DFT results

formula & space group & system & functional & result \\
\hline
tetragonal CaGd2BeAl2Si2O12 & I4_1/acd, no. 142 & - & r2SCAN & bulk modulus K 177 GPa \\
tetragonal (SF3)(BF4) (trifluorosulfonium tetrafluoroborate) & I-42m, no. 121 & (3 2 1) surface plane & r2SCAN+rVV10 & specific surface energy 0.1 J/m² \\
monoclinic Ca2V2O7 (calcium pyrovanadate) & C2/m, no. 12 & - & r2SCAN & V/N 15 Å³ per atom \\
trigonal MgH2 (magnesium hydride) & P-3m1, no. 164 & (0001) surface plane & r2SCAN+rVV10 & specific surface energy 0.1 J/m² \\
Na2SnGeI3Br3 & P21/m & - & r2SCAN & clamped-ion dielectric permittivity ε(∞) 4.44 \\
Zr2GaC MAX phase & - & - & r2SCAN & mass per unit volume 6.45 g/cc; energy relative to the most stable decomposition products 38 meV/atom; atomization energy per atom 6.29 eV/atom; DOS at E_F 0.30 per eV per atom \\
orthorhombic Mn3Ti2SnO12 & Cmm2, no. 35 & - & r2SCANh & calculated minimum direct band gap 1.87 eV; mass per unit volume 5.28 g/cc; energy relative to the most stable decomposition products 43 meV/atom \\
P2-sodium cobalt oxide & P6_3/mmc, no. 194 & - & r2SCAN+U & shear elastic modulus 97 GPa; Young modulus 243 GPa \\
rhombohedral LiPaO3 & R-3c, no. 167 & - & r2SCAN & E_f -3.4 eV/atom \\
Si3N4 & P3 & - & G0W0@r2SCAN, before the exciton & calculated G₀W₀ quasiparticle gap (excitonic effects neglected) 6.88 eV \\
Lu2CO & P4/mmm & - & r2SCAN, from the Fermi surface & average plasma frequency ω_p 2.86 eV \\
cubic Hf2ZrN4 & Fd-3m, no. 227 & - & r2SCANh & net spin moment 0.0 μB per atom \\
rhombohedral BeGa2O4 & R-3, no. 148 & (0001) surface plane & r2SCAN & specific surface energy 1.3 J/m² \\
orthorhombic VW & Cmmm, no. 65 & (0 1 0) surface plane & PBEsol & specific surface energy 3.2 J/m² \\
tetragonal Al2WO6 & P4_2/mnm, no. 136 & - & r2SCAN & E_f -2.9 eV/atom \\
Bi4Ti3O12 & I-43d & - & PBEsol & E_f -2.1 eV/atom \\
tetragonal CoBe4 & I4/m, no. 87 & spin-orbit: if heavy & r2SCAN with the coupling to phonons & Sommerfeld constant from r2SCAN with any spin-orbit coupling correction included 3.89 mJ/(mol K²) \\
trigonal YZrTiN3 & P3m1, no. 156 & - & r2SCAN, harmonic & minimum optical phonon frequency at q = 0 (r2SCAN, imaginary given as negative) 142 cm⁻¹; max. phonon frequency at q = 0 (r2SCAN, without NAC) 535 cm⁻¹; lowest phonon frequency at cell-doubling wave vectors from r2SCAN (negative values denote imaginary modes) 93 cm⁻¹; softest unstable phonon frequency calculated with the r2SCAN functional (negative, or 0 if there is none) 0 cm⁻¹; maximum phonon frequency (r2SCAN) 569 cm⁻¹; ⟨ω_ph⟩ (r2SCAN) 339 cm⁻¹ \\
rhombohedral FeCoSi4 & R-3m, no. 166 & - & r2SCAN & V/N 13 Å³ per atom \\
tetragonal CoNi3Be5 & I4mm, no. 107 & - & r2SCAN & calculated E_g 0.0 eV \\
tetragonal YAg3OBr4 & P4/nmm, no. 129 & - & r2SCAN & calculated minimum direct band gap 2.98 eV \\
orthorhombic GdAuTi2O6 & Pmc2_1, no. 26 & (2 1 0) surface plane & r2SCAN & VBM depth below vacuum 6.1 eV \\
cubic SiC4 & Pn-3m, no. 224 & temperature: 900, bands: hse06, carriers: holes, doping: 19 & strained cells' levels (r2SCAN, without spin-orbit coupling) & DP constant for holes 2.4 eV \\
cubic Nb2OF4 & Im-3m, no. 229 & - & r2SCAN & current spin polarisation (positive for majority spin) -43 %; ω_p,min over all directions 2.19 eV; maximum directional plasma frequency ω_p,max 2.19 eV; bulk resistivity times mean free path, ρ_0λ 29.1 10⁻¹⁶ Ω m²; (ρλ)_min (best transport axis) 29.1 10⁻¹⁶ Ω m²; worst-axis ρλ product 29.1 10⁻¹⁶ Ω m² \\